Calculated properties

LAK on r2SCAN geometries run on amorphous InGaZnO4, Zn atom (bonded to 4 O; 3.09 Å from the defect) at an O vacancy (charge 0; the missing O was bonded to 3 In; nearest metals In at 1.7 Å, In at 1.8 Å, In at 2.1 Å, Zn at 3.1 Å and In at 3.2 Å) (remark: such values missed their lab check; a learned potential made the glass) finished: nuclear quadrupole coupling constant C_Q of ⁶⁷Zn = 28.8 MHz